Calculated properties

LiPdGaCl6 (space group P-31c), Co substituting for Ga, 1 in 4 | MACE-MPA-0 (machine-learned potential) | substitutional energy 1.8 eV
ordered Ga0.5Al0.5N (space group R3m, rhombohedral), Pb substituting for Al, substitution level 1/7 | PBEsol | substitutional energy 5.9 eV
SrAg2Sn2 (space group I4/mmm), neutral Sr-on-Sn antisite, 25-atom cell, from the pure elements | MACE-MPA-0 (machine-learned potential) | E_f 0.6 eV
Tl3Br2I (space group P-6m2, hexagonal) | PBEsol | mean atomic volume 37 Å3/atom
ordered In0.25Ga0.75Te0.5Se0.25S0.25 (space group Cm, monoclinic) | LDA (remark: doubtful: it includes the strain energy of another functional's geometry) | formation enthalpy -0.4 eV per atom
LaYNb2O8 (space group C2, monoclinic) | PBEsol | a-axis lattice constant 7.118 Å | b 11.16 Å | lattice parameter c 5.111 Å
post-stishovite SiO2, at a (100) biaxial strain of +0.8% | PBEsol | theoretical widest DOS gap near the Fermi level EF 5.140 eV | theoretical ε(lowest unoccupied) − ε(highest occupied) 5.140 eV [observed: unstrained SiO2 (phase not stated): band gap 9.0 eV (300 K)]
chalcopyrite CuAlSe2 (space group I-42d), neutral Cu interstitial, 32-atom cell, from the pure elements | SevenNet-l3i5 (machine-learned potential) | E_f 1.3 eV
fluorite-type CoSi2(111) surface, thickness t = 12.3 Å | PBE (remark: doubtful: it includes the strain energy of another functional's geometry) | surface formation energy 1.5 J/m²
Mg3Al2Cd2 (space group Cm, monoclinic) | PET-OMat-S (machine-learned potential) | Hill shear modulus 17.12 GPa | Hill Young's modulus EH 46.07 GPa | Γ-point frequency of the computational cell's topmost phonon branch 269.0 1/cm
NbSSe (space group P-3m1, trigonal), atomically thin sheet, 2 ML | PBE+D3(BJ) | work function 5.6 eV
CdZnS2 (space group R3m), (11-20) surface, 3.9 Å film | HSE06 | theoretical bandgap energy 3.6 eV
La2TeSO2 (space group Aem2, orthorhombic) | MACE-MPA-0 (machine-learned potential) | mean atomic volume 21 Å3/atom
LaAgPbSb (space group P4/nmm, tetragonal), Au substituting for Ag, substitution level 1/8 | WC (remark: doubtful: it includes the strain energy of another functional's geometry) | substitutional energy -0.4 eV
IrPdGe(100) surface (space group P4/nmm, tetragonal), thickness t = 7.8 Å | PBEsol (remark: doubtful: it includes the strain energy of another functional's geometry) | surface formation energy 1.6 J/m²
CuGaS2 (space group R-3m, rhombohedral), neutral Ga vacancy, supercell size: 28 atoms, reference: pure elements | LDA (remark: doubtful: it includes the strain energy of another functional's geometry) | E_f 1.6 eV
CrPb2O5 (space group C2/m), neutral Pb vacancy (3-fold site), 32-atom cell, from the pure elements | r2SCAN | E_f 4.2 eV
TaNbC2 (space group P-6m2), (11-20) surface, 4.6 Å film | MACE-MPA-0 (machine-learned potential) | surface formation energy 2.3 J/m²
YSc2AlN4 (space group P1, triclinic) | LDA | energy relative to the composition-weighted average of YSc3N4 and YAl3N4 in their C2/m forms 64.88 meV per atom
MnZn (space group Pm-3m), (110) surface, 8.3 Å film | PBEsol | net magnetic moment μ 1.6 Bohr magnetons per atom
η-AuSn4(001) surface (space group Ccce, orthorhombic), thickness t = 6.7 Å | rev-vdW-DF2 (remark: doubtful) | density of electronic states g(E) within roughly 0.2 eV on either side of the Fermi level 0.568 states/eV per atom
chalcopyrite CuGaTe2(110) surface (space group I-42d, tetragonal), thickness t = 8.6 Å | PBEsol | ionization energy 4.8 eV
NiCuAl2(110) surface (space group P4/mmm, tetragonal), thickness t = 4.1 Å | PBE | average nearest-neighbour interatomic distance 2.486 Å | extent of the slab's atomic coordinates along the surface normal 2.193 Å | shortest interatomic distance 2.456 Å
bcc Sn | r2SCAN (remark: doubtful) | density of electronic states g(E) within roughly 0.4 eV on either side of the Fermi level 0.513 states/eV per atom
wurtzite AlSb (space group P63mc), (10-10) surface, 15.0 Å film | AM05 (remark: doubtful: it includes the strain energy of another functional's geometry) | surface formation energy 0.5 J/m²
TiPdPt2Si3Ge (space group Pm) | PET-OMAD-S (machine-learned potential) | Hill shear modulus 53.41 GPa | Hill Young's modulus EH 143.8 GPa | Γ-point frequency of the computational cell's topmost phonon branch 386.2 1/cm
HfFeSi(010) surface (space group Pnma, orthorhombic), thickness t = 5.9 Å | PBEsol (remark: doubtful) | density of electronic states g(E) within roughly 0.2 eV on either side of the Fermi level 0.989 states/eV per atom
W2MoSi3Ge3 (space group C2) | PW91 | mean atomic volume 15 Å3/atom
ordered W0.25Mo0.75N(11-20) surface (space group P-6m2, hexagonal), thickness t = 7.1 Å | PBE | work function 4.3 eV
Cd2SnS3 (space group P-3m1, trigonal), neutral Ar at an interstitial site, supercell size: 24 atoms, reference: pure elements | BLYP (remark: doubtful: it includes the strain energy of another functional's geometry) | E_f 5.0 eV
sudburyite (PdSb) (space group P63/mmc), (11-20) surface, 12.3 Å film | PBEsol | average nearest-neighbour interatomic distance 2.675 Å | extent of the slab's atomic coordinates along the surface normal 10.22 Å | shortest interatomic distance 2.602 Å
TaWS3Se (space group P3m1, trigonal), Sb substituting for S (site 2 of 3), substitution level 1/12 | r2SCAN+D3(BJ) (remark: doubtful) | density of electronic states g(E) within roughly 0.4 eV on either side of the Fermi level 0.431 states/eV per atom